With MACE-MPA-0 (machine-learned potential), we obtain for Si1 V2 in I4/mcm, no. 140 a formation enthalpy of -0.4 eV/atom.
With HSE, we obtain for C4 Co1 Cu1 N4 Se4 in I-4, no. 82 a largest local magnetic moment (spin contribution) of 2.505 μ_B.